Calculated properties

When Nb3Ru5B2 (P4/mbm) is calculated with HISS, the density of states within about 0.4 eV of the Fermi energy is 0.129 states/eV per atom. We ran HSEsol on orthorhombic tungsten diphosphide and found that its density of states within about 0.4 eV of the Fermi energy is 0.121 states/eV per atom. When Pd2CoNiSb8 (P-1) is calculated with DFT (PBEsol), the density of states within about 0.4 eV of the Fermi energy is 0.464 states/eV per atom and the ΔH_mix relative to PdNiSb4 (P21/c) and PdCoSb4 (P21/c) is -0.774 meV/atom. We ran DFT-LDA on the point defect Cr_{Ti} in rock-salt titanium(IV) carbide (12.5% Cr) and found that its density of states within about 0.4 eV of the Fermi energy is 0.382 states/eV per atom. We ran HSE03 on CaMg6Y (P-6m2) and found that its density of states within about 0.4 eV of the Fermi energy is 0.604 states/eV per atom. When Ca2Ir2Al3 (C2/m) is calculated with HSE06 hybrid DFT, the density of states within about 0.4 eV of the Fermi energy is 0.377 states/eV per atom. We ran DFT (PBEsol) on Hf substituting for Nb (site 4 of 4) in Ta3Nb4N7 (Amm2) (12.5% Hf) and found that its density of states within about 0.4 eV of the Fermi energy is 0.220 states/eV per atom. When TiNb12Al3 (Pmmm) is calculated with optB88-vdW, the density of states within about 0.4 eV of the Fermi energy is 1.151 states/eV per atom. When the point defect Ge_{Al} in RuFeAl2 (Fm-3m) (1 in 16) is calculated with r2SCAN meta-GGA (remark: doubtful: the cells may differ in a second way, such as a distortion that only some of them made, so their differences needn't come from the stated change), the density of states within about 0.4 eV of the Fermi energy is 0.438 states/eV per atom, the spin polarization near E_F is -16.95 %, the net μ_spin per cell is 7.464 μB and the largest single-site spin moment (m_max) is 2.391 μB. We ran HSE12s on the neutral point defect V_{Te} in Hf3Te (P1) (32-atom cell) and found that its density of states within about 0.4 eV of the Fermi energy is 0.548 states/eV per atom. We ran r²SCAN+rVV10 on the point defect S_{Se} (site 2 of 3) in a sheet of CuNb2Se6 (1 in 18) and found that its density of states within about 0.4 eV of the Fermi energy is 0.346 states/eV per atom. When the neutral point defect V_{Ca} (12-fold site) in Ca4Ir (Pm-3m) (40-atom cell) is calculated with r2SCAN meta-GGA, the density of states within about 0.4 eV of the Fermi energy is 0.596 states/eV per atom. When the point defect Hf_{Yb} in YbPdTl (P31m) (1 in 9) is calculated with r2SCAN meta-GGA (remark: doubtful: the average over energy may be far from the value at the Fermi level itself, and can even change the other way), the density of states within about 0.4 eV of the Fermi energy is 3.461 states/eV per atom. When WCr3 (Fm-3m) is calculated with HSE06 hybrid DFT (remark: doubtful), the density of states within about 0.4 eV of the Fermi energy is 0.395 states/eV per atom. We ran optPBE-vdW on La4GeAsS2 (P2/m) and found that its density of states within about 0.4 eV of the Fermi energy is 0.322 states/eV per atom. When the point defect Au_{Ni} (site 1 of 2) in Co7PdNi2 (P3m1) (25% Au) is calculated with WC, the density of states within about 0.4 eV of the Fermi energy is 0.984 states/eV per atom, the spin polarization near E_F is -63.32 %, the net μ_spin per cell is 26.56 μB and the largest single-site spin moment (m_max) is 1.802 μB. We ran DFT (PBEsol) on Cd substituting for Pd in UPd2Si2 (Fmmm) (1 in 12) and found that its density of states within about 0.4 eV of the Fermi energy is 1.444 states/eV per atom, its net μ_spin per cell is 0.000 μB and its largest single-site spin moment (m_max) is 1.929 μB. We ran MS-B86bl on Ca3CrN3 (Cmcm) and found that its density of states within about 0.4 eV of the Fermi energy is 0.146 states/eV per atom, its spin polarization near E_F is 63.26 % and its largest single-site spin moment (m_max) is 0.853 μB. When the point defect Li_{Ga} (site 2 of 3) in Ca2Zn3Ga4Si (C222) (1 in 12) is calculated with HSE06 hybrid DFT, the density of states within about 0.4 eV of the Fermi energy is 0.243 states/eV per atom. When the point defect Cd_{In} (site 1 of 2) in Sc12In3Sn (P4/mmm) (1 in 6) is calculated with r2SCAN meta-GGA, the density of states within about 0.4 eV of the Fermi energy is 1.448 states/eV per atom. When the neutral point defect La_{Zr} in LaZr2CrN4 (P21/m) (32-atom cell) is calculated with MS1, the density of states within about 0.4 eV of the Fermi energy is 0.404 states/eV per atom, the spin polarization near E_F is -9.87 % and the net μ_spin per cell is 7.29 μB. When Y4Bi3 (I-43d) is calculated with TM, the density of states within about 0.4 eV of the Fermi energy is 0.941 states/eV per atom. We ran r2SCAN meta-GGA on the neutral point defect Si_{Ge} in Ti5Ge2Si (Fmmm) (32-atom cell) and found that its density of states within about 0.4 eV of the Fermi energy is 1.015 states/eV per atom. We ran r2SCAN meta-GGA on Au substituting for Ni (3-fold site) in Ti4NbNi3Ge4 (Pm) (1 in 6) and found that its density of states within about 0.4 eV of the Fermi energy is 0.652 states/eV per atom. When Hf2Ti3Si4 (P21/c) is calculated with r2SCAN meta-GGA, the density of states within about 0.4 eV of the Fermi energy is 0.562 states/eV per atom. We ran LDA+SOC on D022 TaAl3 (I4/mmm) and found that its density of states within about 0.4 eV of the Fermi energy is 0.182 states/eV per atom. We ran WC on Y4BSe2S (Cmmm) and found that its density of states within about 0.4 eV of the Fermi energy is 0.310 states/eV per atom. When Sc substituting for Hf (site 2 of 2) in Hf3Ta2NbC6 (P-3m1) (1 in 9) is calculated with r²SCAN+SOC, the density of states within about 0.4 eV of the Fermi energy is 0.260 states/eV per atom. When V4Al5 (I4/mmm) is calculated with vdW-DF2, the density of states within about 0.4 eV of the Fermi energy is 0.795 states/eV per atom. When the point defect K_{Ba} in cubic BaMoO3 (25% K) is calculated with HSE06 hybrid DFT, the density of states within about 0.4 eV of the Fermi energy is 0.295 states/eV per atom. We ran DFT (PBEsol) on SrPt5 (P6/mmm) and found that its density of states within about 0.4 eV of the Fermi energy is 0.679 states/eV per atom. We ran HSE06 hybrid DFT on the point defect Zr_{Hf} in HfFe4Al (F-43m) (1 in 4) and found that its density of states within about 0.4 eV of the Fermi energy is 0.619 states/eV per atom, its spin polarization near E_F is -40.13 %, its net μ_spin per cell is 37.5 μB and its largest single-site spin moment (m_max) is 2.832 μB.